First-principles data

C0.62H0.38 glass (2.110 g/cm3) by r2SCAN+rVV10 (remark: a learned potential made the glass) → tensile modulus 197.749 GPa, mean coordination 3.430, average nearest-neighbor bond length 1.473 Å, energy of formation ΔE_f 0.188 eV atom⁻¹, hydrostatic stress (compression positive) 13.133 GPa
non-crystalline Fe79P16Si5 by r²SCAN (remark: a learned potential made the glass) → harmonic heat capacity at 100 K 0.250 kJ/(kg K), harmonic heat capacity at 150 K 0.346 kJ/(kg K), harmonic heat capacity at 200 K 0.398 kJ/(kg K), harmonic heat capacity at 250 K 0.428 kJ/(kg K), harmonic heat capacity at 300 K 0.446 kJ/(kg K), harmonic heat capacity at 400 K 0.466 kJ/(kg K)